Task: estimate the the learned potential PET-MAD, at its own relaxed structure and not DFT's result for Ta2RhSi2 [No. 12].
Answer: MLIP-relaxed volume 14.96 Å³/atom, MLIP formation energy (MLIP-relaxed structures) -0.688 eV per atom and ML-potential decomposition energy (negative if stable, all structures relaxed with the same potential) 73 meV per atom

Q: What does the learned potential PET-MAD, at its own relaxed structure and not DFT's give for BaGaN [No. 129]?
A: The MLIP-relaxed volume is 21.88 Å³/atom, the MLIP formation energy (MLIP-relaxed structures) is -0.607 eV per atom and the ML-potential decomposition energy (negative if stable, all structures relaxed with the same potential) is 92 meV per atom.